When gaseous CHFBr (name: bromofluoromethyl radical) is calculated with ωB97X-D3(BJ), the integrated spin density on the F atom (Hirshfeld partitioning) is 0.12 and the integrated spin density on the Br atom (Hirshfeld partitioning) is 0.15.